Calculated properties

Within r2SCAN, In-substituted 3C-SiC (F-43m) at a doping level of 3.0×10²¹ atoms/cm³ (6.25% of C lattice positions) (periodic dopants in charge state q = 0, undoped lattice parameters from r2SCAN, w/o SOC) (remark: not checked against measurements; the valence band edge is ill-defined) is found to have a calculated mean energy of the In p level in the gap (above the valence band edge) of 1.35 eV, a calculated bottom of the In p level in the gap (above the valence band edge) of 0.89 eV, a calculated top of the In p level in the gap (above the valence band edge) of 1.81 eV, an occupation of the in-gap In p state of 86 % and a share on In of the In p level in the gap of 31 %.